Formula; System; Functional; Remark; Initial-state part of the C 1s shift (relative to C bonded to 3 H and C in gaseous RuCpEt(CO)2, after adding the adsorbate-free surface's work function) [eV]
clean TiN(100); C atom (bonded to 3 H and C) of intact adsorbed RuCpEt(CO)2, θ = 0.86 nm⁻²; r2SCAN ΔSCF on r2SCAN+rVV10 geometries; not checked against measurements; -0.25